Computed values

crystal; space group; system; method; density of states within about 0.2 eV of the Fermi level [states/eV per atom]
hexagonal ScTiIr; P6̄2m; -; r2SCAN meta-GGA; 1.124
(010)-oriented monoclinic La₃Ru₂Cu₄ surface; C2/m; 8.4 Å thick film; DFT (PBEsol); 0.428
PtPdIn; C2/m; -; HSE06 hybrid DFT; 0.239
Pd8ZnIn2; C2/m; (110) surface, 3.9 Å film; WC; 0.559